DFT results

According to DFT-r2SCAN, an O atom (bonded to 3 In and 1 Zn; 3.93 Å from the defect) at interstitial H (charge -1; as H on metal; nearest metals Ga at 1.6 Å, In at 2.9 Å, In at 3.1 Å, Zn at 3.2 Å and In at 3.3 Å) in amorphous indium gallium zinc oxide with an atomic ratio of In:Ga:Zn = 10:1:1 (remark: not checked against measurements; a learned potential made the glass; the structure isn't a minimum in HSE06; usually not the lowest form at this charge; without the cell's charged background, about 0.2 eV higher per unit of positive charge; with the core hole its sign may differ) has an initial-state O 1s binding energy relative to the average for oxygen in the defect-free film of 0.09 eV and an initial-state O 1s core-level shift (CLS) from the same atom's binding energy in the pristine structure of 0.02 eV.

At the DFT-PBEsol level, the band of the symmetric Si-F stretch of F bonded to Mo and Si (one mode per cell) at the reacting site before the step F* + SiF3* → SiF4 (earlier: SiF4 dissociates at its bond to F) on clean (110) surface of molybdenum (computational cell 1.1 nm² in area) (remark: such values missed their lab check in r2SCAN+rVV10) shows a ν̃_harm of 648 cm^-1.

At the DFT-PBEsol level, a freestanding [110]-oriented nanowire, 1.91 nm in diameter, of cobalt aluminide (No. 221) (102-atom Al₅₁Co₅₁ repeat unit, axial transport at 300 K, atomic-sphere projection) (remark: the k-mesh may miscount a channel) shows a fraction of the ballistic conductance carried by undercoordinated atoms of 65.0 %.

At the HSE06-D3(BJ)//r2SCAN+rVV10 level, the ligand transfer F* + Hacac → acac* + HF, which hands acac to a top Al atom (originally bonded to 3 N and 3 F) on 3/4-ML F-covered AlN(0001) (ML = one F per top Al) (periodic surface cell, 1.33 nm² in area) (remark: not checked against measurements; other bonds change too; the polar slab has an unscreened field; the product has a lower form) shows an E_rxn, isolated reactants to isolated products of -2.06 eV and an E_des(product) of 1.68 eV.

According to LAK on r2SCAN geometries, an O atom (bonded to 1 In and 2 Ga; 3.97 Å from the defect) at an O vacancy (charge +2; the missing O was bonded to 3 Ga; nearest metals Ga at 2.2 Å, Ga at 2.3 Å, Ga at 2.3 Å, Ga at 3.4 Å and In at 3.4 Å) in non-crystalline In-Ga oxide of metal composition In:Ga = 1:5 (remark: such values missed their lab check; a learned potential made the glass) has an oxygen-17 quadrupolar coupling C_Q of 4.84 MHz.

According to HSE06 on r2SCAN+rVV10 geometries, tin-doped HfO₂ in the polar Pca2_1 phase, Sn on 6.25% of cation sites ((111) thin film, in-plane biaxial strain 0%, one Hf₃₀Sn₂O₆₄ quasirandom supercell, homogeneous ferroelectric switching along the Pbcm path in which O²⁻ penetrates the cation planes) (remark: not checked against measurements) has a barrier height for polarization switching of 197.6 meV per formula unit.

According to DFT-r2SCAN, diffusion of interstitial Ca in theta-alumina (path: the lowest for long-range travel along one line, charge +2) (remark: a rival form or path lies close; it may have changed its form; not checked against measurements) has a migration energy at -2% biaxial strain in the (001) plane of 1.168 eV.

According to r2SCAN+rVV10, the reaction N (adatom) + Si (top layer) → N (top layer) + Si (adatom) (an adatom's exchange into the top layer) on Si₀.₇₅Ge₀.₂₅ (001) 2x1, clean, fully strained to Si, in-plane strain −1.0% (slab model with a 2.36 nm² lateral cell) (remark: not checked against measurements; may be too high, as neighbouring dimers tilt alike at a saddle; one random arrangement of the alloy) has an activation energy Ea of 0.91 eV and a reverse barrier relative to an intermediate state of 0.23 eV.

At the r2SCAN+rVV10 on r2SCAN geometries level, an excess Mn atom in non-crystalline HfO₂ (net charge +1, Fermi energy at midgap, cell average over ground-state sites) (remark: not checked against measurements; a learned potential made the glass; an electronic state is unsure; the glass settled further in some cells; charge or spin leaves the guest in some cells) shows a dissolution energy relative to bulk Mn of -0.04 eV and a solution energy (atomic Mn reference) of -3.50 eV.

At the transition-state theory on RPBE//r2SCAN+rVV10 level, the reaction Y-O-H* + Zr(NMe2)4 → Y-O-Zr(NMe2)3* + HNMe2 (next cycle's ligand exchange; following O-H* + YCp3 → O-Y(C5H5)2* + CpH and then O-Y(C5H5)2* + H2O → O-Y(C5H5)(OH)* + CpH and then O-Y(C5H5)(OH)* + H2O → O-Y(OH)2* + CpH; the grafted Y is bonded to three O and one OH of the surface) on (101) face of α-cristobalite (SiO₂) bearing 4.9 single silanols (≡Si–OH) per square nanometre (simulation box cross-sectional area: 1.63 nm2) (remark: r2SCAN+rVV10 missed its lab check on barriers; a barrierless path may exist; a lower path may exist; a surface group had already gained or lost an atom, unlike in the equation; the starting fragment isn't quite the equation's) shows a lg(k/s⁻¹) for passage over the barrier from the adsorbed state at 100 °C of 7.9, a lg(k/s⁻¹) for passage over the barrier from the adsorbed state at 200 °C of 9.0, a lg(k/s⁻¹) for passage over the barrier from the adsorbed state at 300 °C of 9.7 and a lg(k/s⁻¹) for passage over the barrier from the adsorbed state at 400 °C of 10.1.

At the DFT-HSE06 level, a complex of S at the O position and an O vacancy in baddeleyite-type hafnium oxide (charge -1, spin 1/2, on the O site with 3 Hf at a mean 2.08 Å and the O site with 3 Hf at a mean 2.08 Å, about C1 symmetry, nucleus: O with 4 Hf at 2.14 to 2.26 Å, 2.14 Å from the atom with the most spin) (remark: this charge is never the stable one; the sign means little, as η is near 1) shows a nuclear quadrupole coupling constant of ¹⁷O of 0.28 MHz and a η_EFG of 0.94.

According to HSE06 on r2SCAN geometries, an O atom (bonded to 1 In, 1 Ga and 1 Zn; 3.75 Å from the defect) at interstitial H (charge -1; as a hydroxyl; nearest metals Zn at 2.5 Å, Zn at 2.6 Å, In at 2.7 Å, In at 2.8 Å and In at 3.1 Å) in amorphous indium gallium zinc oxide with an atomic ratio of In:Ga:Zn = 1:3:6 (remark: such values missed their lab check; a learned potential made the glass; metals trap two of the electrons, and in HSE06 such forms are almost never as stable as charge +1) has an oxygen-17 quadrupolar coupling C_Q of 5.25 MHz.

According to LAK on r2SCAN geometries, an O atom (bonded to 1 In, 1 Ga and 1 Zn; 2.79 Å from the defect) at an O vacancy with one H 2.5 Å away (charge -1; as H on metal; the missing O was bonded to 4 In; the metals nearest to the vacant site are In at 1.9 Å, In at 2.0 Å, In at 2.5 Å, In at 2.7 Å and Ga at 3.6 Å) in amorphous InGaZnO4 of low density (5.53 g/cm³) (remark: such values missed their lab check; a learned potential made the glass; metals trap two of the electrons, and in HSE06 such forms are almost never as stable as charge +1; includes a lasting rearrangement of the glass) has an oxygen-17 quadrupolar coupling C_Q of 4.57 MHz.

According to PBEsol on HSE06 geometries, a Si dangling bond (backed by two Si and one O) with added F (charge 0; 0.1 Å into the amorphous SiO2 from the Si/SiO2 interface at the channel's lower face; nearest its centre are F at 0.8 Å, Si at 0.8 Å and O at 2.0 Å) in a stack of HfO₂ on Si(001) with an interfacial SiO₂ layer (remark: atoms' shifts narrowly missed their lab check; one small model of the interface) has an initial-state Si 2p XPS shift produced by the defect at a single atomic site 0.8 Å from its center of 0.63 eV, an initial-state O 1s XPS shift produced by the defect at a single atomic site 2.0 Å from its center of 0.11 eV, a mean initial-state Si 2p core-level shift (CLS) in binding energy due to the defect for 2 atoms at 2.7 Å from its centre of 0.01 eV, an initial-state Si 2p XPS shift produced by the defect at a single atomic site 3.6 Å from its center of 0.06 eV, an initial-state O 1s XPS shift produced by the defect at a single atomic site 3.7 Å from its center of -0.07 eV and an initial-state O 1s XPS shift produced by the defect at a single atomic site 3.9 Å from its center of -0.06 eV.

According to rev-vdW-DF2, the bond-scission step acac(ad) → CH₃C(O)CHC(CH₂)O(ad) + H(ad) on the Rh(100) facet (acac: acetylacetonate) has a C–H distance in the transition state, breaking bond of 1.43 Å, a magnitude of the TS imaginary frequency with the slab atoms held fixed of 795 cm^-1, a net charge on the adsorbate at the saddle point (Bader partitioning) of -0.85 e and a ZPVE correction to the forward barrier height of -0.12 eV.

At the r2SCAN+rVV10 level, Ti(NMe2)4 adsorbed on bare GaN(10-10) (non-dissociative adsorption, θ = 1.01 nm⁻²) (remark: partly dissociated, with a bond stretched by over 18%) shows a Bader charge on the adsorbate (net, positive for electron loss) of 0.04 e and a vacuum level shift ΔE_vac due to adsorption of -1.48 eV.

At the r2SCAN + T-matrix and Boltzmann transport level, Al at an interstitial site in diamond cubic silicon (q = +2, S = 1/2, no scattering by free electrons or holes) (remark: this method missed its lab check on dopants that give free carriers; leaves out scattering by the defect's spin or reorientation) shows a defect concentration for a 10% reduction in lattice thermal conductivity at room temperature of 1.5e+19 per cm³ and a defect concentration for a 50% reduction in lattice thermal conductivity at room temperature of 2.9e+20 per cm³.

According to r2SCAN+rVV10, a Cl atom (bonded to 3 W of the surface; one of 3 alike) of reacted InCl3 (split into In (on W) and 3 × Cl (on W)) on bare W(110) (coverage 0.88 per nm²) (remark: other products may be lower) has a distance from Cl to the nearest surface W atom of 2.47 Å, a max. Cl-W bond length (adsorbate-substrate) of 2.64 Å and a height z (z = 0 at the top heavy atom of the adsorbate-free surface) of 1.9 Å.

According to DFT-PBEsol, Cr at the In position in zinc-blende indium arsenide (+1 charge state with 2 unpaired e⁻) has a separation between the chromium atom and each of its 4 nearest arsenic atoms of 2.40 Å.

At the PBE0-D3(BJ)/SMD//B3LYP-D4 level, Si-H bond oxidation of SiH₃-H by H₂O₂/NH₃ in water (3 extra explicit H2O, preassociated etchant at 1 mol/L, multistep oxidation) (remark: this method missed its lab check) shows a free energy of the pre-reaction complex with respect to the isolated reactants at 25 °C of 24.1 kJ/mol, a relative Gibbs energy of TS1 (Si-O formation, 25 °C, separated reactants taken as zero) of 58.2 kJ/mol, a relative Gibbs energy of the intermediate adduct (25 °C, separated reactants taken as zero) of 54.2 kJ/mol, a Gibbs energy at 25 °C of the second activated complex (formation of H–O, scission of Si–H and O–O, transfer of hydrogen) taking the separated reactants as zero of 96.1 kJ/mol and a ΔG of the product complex vs. separated reactants (25 °C) of -394.7 kJ/mol.

According to r2SCAN+rVV10//rev-vdW-DF2, the reaction Hf(NH3)I3* → HfI3* + NH3* on Hf/N-terminated HfN(100) (remark: this method puts whole depositions too far uphill) has a ΔE_rxn (species adsorbed separately) of -0.05 eV.

At the TASK level, Sn_Ga + H near the interface of amorphous Al₂O₃ on amorphous InGaZnO₄ (a-InGaZnO₄ side of interface 2, d = 2.5 Å) (remark: one site in one model; the glass itself may hold the carrier; includes a wider rearrangement of the stack; the same calculation in HSE06 missed its lab check) shows a (+2/0) charge transition level above the VBM of amorphous InGaZnO₄ of 2.14 eV.

At the DFT-HSE06 level, Cu at the Ta position in ferroelectric lithium tantalate (Δμi = 0 for all elements, relative to the elemental phases) (remark: a hybrid suits this metal reservoir poorly; not checked against measurements) shows a defect formation energy ΔHD,q (q = -3, EF = EV) of 18.09 eV and a defect formation energy ΔHD,q (q = -4, EF = EV) of 22.70 eV.

At the transition-state theory with Eckart tunneling on ωB97M-V//ωB97X-D3(BJ) level, the gas-phase protolysis IrF6 + PH3 → Ir(PH2)F5 + HF (remark: this method missed its lab check on rates; needs a change of spin, so may be far slower; a path in another spin may be far faster; strong spin-orbit coupling is left out) shows a high-pressure-limit log10 reaction probability per collision at 100 °C on the quartet surface of -3.0, a high-pressure-limit log10 reaction probability per collision at 200 °C on the quartet surface of -2.6, a high-pressure-limit log10 reaction probability per collision at 300 °C on the quartet surface of -2.4 and a high-pressure-limit log10 reaction probability per collision at 400 °C on the quartet surface of -2.2.

According to ωB97M-V/SMD//B3LYP-D4, the aqueous cleavage of the Si-Si bond of SiF-Si at a corner of a ten-atom cage cut from silicon and capped with H, as on a (111) face (a cluster model of silicon) by F⁻ with NH4⁺ (3 additional explicit water molecules, 1 M preassociated etchant, associative pathway) (remark: this method missed its lab check) has a free energy of the pre-reaction complex with respect to the isolated reactants at 25 °C of 29.9 kJ/mol, a relative Gibbs energy of TS1 (Si-F formation, 25 °C, separated reactants taken as zero) of 32.8 kJ/mol, a free-energy difference at 25 °C (first intermediate, an adduct, minus separated reactants) of 24.1 kJ/mol, a Gibbs energy of the second transition state relative to the separated reactants (Si-O forms and Si-Si breaks, 25 °C) of 74.0 kJ/mol, a G(INT2) − G(separated reactants) at 25 °C (bond broken, new group on the center) of 68.0 kJ/mol and a relative Gibbs energy of the third transition state (hydrogen transfer, 25 °C, separated reactants = 0) of 69.1 kJ/mol.

According to DFT-r2SCAN, Sn_Zn point defect close to the interface of amorphous Al₂O₃ on amorphous InGaZn₄O₇ (2.7 Å into the amorphous InGaZn4O7 from interface 2, at a site bonded to 4 O, Fermi level at the VBM of amorphous InGaZn4O7, against grey Sn and hcp Zn) (remark: one site in one model; not checked against measurements) has an E^f (q = +2) of -1.61 eV and an E^f (q = +1) of 0.51 eV.

At the DFT-r2SCAN level, Ir on Sc's site in ScAl (Pm-3m) shows a partial charge on iridium from Bader analysis of -3.96 e, an Ir magnetic moment of 0 μB, an Ω_rel of -7.9 Å^3, a minimum Ir-Al distance of 2.61 Å and a minimum Ir-Sc distance of 3.39 Å.

At the r2SCAN+rVV10 level, the reaction NH2(surface) + 1/2 Br2(g) → Br(surface) + 1/2 N2(g) + H2(g) on β-Si₃N₄(10-10) with 4.5 NH₂ and 4.5 NH per nm², after Br-for-NH₂ exchange at 1.5 per nm² (periodic surface cell, 1.32 nm² in area) (remark: not checked against measurements) shows an integral reaction energy at this coverage, averaged from zero coverage of 0.30 eV.

According to HSE06 on HSE06+D3(BJ) geometries, a Hf atom (bonded to 6 O at 1.95 to 2.69 Å; 2.5 Å from the defect's centre; 2.5 Å into the amorphous HfO2 from the interface) at an O vacancy (charge +2; 1.1 Å into the amorphous HfO2 from the interface) in a stack of amorphous HfO2 on monolayer MoS2 (remark: one small model of the interface; the defect has rebonded away from its first site) has a q_IAO(Hf) in the ground state of 1.52 e.

According to harmonic transition-state theory on RPBE//rev-vdW-DF2, the surface step AlH(CH₃)₂(ads) → AlH(CH₃)(ads) + CH₃(ads) on Al/Ni-terminated NiAl(110) with a preadsorbed Cp coverage of 3.7 nm⁻² (slab area 1.64 × 10⁻¹⁴ cm² per cell) (remark: the layer rearranges into a higher form than its reference, and a lower one may exist; the barrier may be far too high, as the path may not begin at the reactant's lowest pose) has a log10 of the forward rate coefficient in s⁻¹ at 200 °C of 1.2, a log10 of the forward rate coefficient in s⁻¹ at 300 °C of 3.1 and a log10 of the forward rate coefficient in s⁻¹ at 400 °C of 4.4.

At the r2SCAN+rVV10 level, a vacuum-separated ZrO₂ (001) slab containing 6 cation planes and constructed from the non-centrosymmetric orthorhombic structure (space group Pca2_1) (bulk P ∥ c, 1×2 cell, 2 × [OH⁻(ads) on the +P face, H⁺(ads) on the −P face] + 2 Sc_Zr + 1 V_O per 53 Å² cell, central layers doped) (remark: not checked against measurements; the doped film is only metastable; includes a lasting rearrangement of the host; sensitive to the arrangement of H; the k-mesh can miss a band edge) shows an ionization energy (IE) of the surface toward which the polarization points of 6.61 eV, an IP on the negative side of the polarization of 7.07 eV, a depth of the conduction band minimum below the vacuum level of the positive polar face of 2.60 eV, an EA (negative polar face) of 3.06 eV and a computed bandgap energy (counting any surface states) of 4.0 eV.

According to r2SCAN with half a core hole, an O atom (neighbours Ga at 1.79 Å (which has 4 O), Ga at 1.84 Å (5 O), Ga at 2.08 Å (6 O)) in amorphous indium gallium zinc oxide with an atomic ratio of In:Ga:Zn = 1:4:1 (sample 1, generated by quenching, no defect introduced, smeared by 1 eV, energy axis anchored to the peak position measured for ZnO) (remark: not checked against measurements; a learned potential made the glass) has an O K-edge XAS peak cross-section (1st of 3 peaks) of 1.01 Mb, a σ_abs at O K-edge peak 2 of 3 of 1.19 Mb and an O K-edge absorption cross section at the 3rd of 3 peaks of 0.68 Mb.